DFT results

SnSiO4 (space group Pmn21) | SCAN | hole effective mass (harmonic mean over directions) 1.544 m_0
AsCa₂RbSe (space group I4̄m2, #119) | GGA-PBEsol | hole effective mass (harmonic mean over directions) 1.210 m_0
Zr3TiO6Se2 (space group Pm), at 12 GPa | GGA-PBE | hole effective mass (harmonic mean over directions) 0.541 m_0
ordered Hf₀.₇₅Zr₀.₂₅S₂ (space group P3̄m1, #164), on the lattice of Hf3TiS8 | r2SCAN+rVV10 | hole effective mass (harmonic mean over directions) 0.683 m_0